DFT results

Al substituting for Si at the Σ5 (310)[001] symmetric tilt grain boundary in fluorite CoSi2, 1.12 solute atoms per nm² | DFT-r2SCAN (remark: not checked against measurements; a lower structure may exist) | lowest segregation energy relative to the same kind of site in bulk CoSi$_2$ (negative if bound) -0.63 eV